1. monoclinic Bi₂In₄S₉ (bismuth indium sulfide) [P2₁/m, No. 11]: HSE06 computed direct gap Eg^dir 2.55 eV, computed band gap including spin-orbit coupling 2.17 eV, computed direct band gap with SOC 2.25 eV
2. CuTa2O6 [P42/mnm]: HSE06 computed direct gap Eg^dir 2.36 eV
3. monoclinic KMnInCl₄ (potassium manganese indium chloride) [P2₁/m, No. 11]: r²SCAN+U+rVV10 conduction-band density-of-states effective mass 1.4 m_0, effective DOS Nc (T = 300 K) 4e+19 per cm³, separation between the lowest conduction band and the next one of the same spin 0.11 eV, mh* 2.8 m_0, hole density-of-states effective mass 3.2 m_0, effective DOS Nv (T = 300 K) 1.5e+20 per cm³
4. rhombohedral KEuS₂ (potassium europium sulfide) [R-3m, No. 166]: r²SCAN+rVV10 interband contribution to ε2 at 0.5 eV 2.0, interband contribution to ε2 at 0.75 eV 2.3, interband contribution to ε2 at 1 eV 2.0, interband contribution to ε2 at 1.25 eV 2.2, interband contribution to ε2 at 1.5 eV 2.8, interband contribution to ε2 at 2 eV 1.9
5. orthorhombic La₃PTe₂ [Immm, No. 71]: r²SCAN+rVV10 interband contribution to ε2 at 3 eV 4.9, interband contribution to ε2 at 5 eV 9.3
6. triclinic Sr₄PdTi₃O₁₂ (strontium palladium titanium oxide) [P-1, No. 2]: r2SCAN effective mass of holes in the c direction 40 m_0, hole mass transverse to that direction 2.5 m_0
7. La4Ag2InAl [R-3m]: r2SCAN magnetic moment per atom 0.08 μB per atom
8. L12 Zr₃Al: r2SCAN CIELAB lightness 80, CIELAB a* (+ red, − green) -4, CIE b* -1, CIELAB chroma 4